Computed values

[DFT-r2SCAN] orthorhombic SrAuIn (space group Pnma), (100) surface, 15.3 Å slab: density of states within about 0.2 eV of the Fermi level = 0.548 states/eV per atom
[optB88-vdW] Rh3Cu (space group I4/mmm), (100) surface, 3.7 Å film: density of states within about 0.2 eV of the Fermi level = 1.872 states/eV per atom
[HSEsol+SOC] Hf2ZrIn3, (010) film, about 13 Å thick ({110} on the underlying tetragonal axes), with Cd for the outermost In: density of states within about 0.2 eV of the Fermi level = 0.690 states/eV per atom
[DFT-HSE06] CoIn8 (space group P-62m), (10-10) surface, 13.5 Å film: density of states within about 0.2 eV of the Fermi level = 0.399 states/eV per atom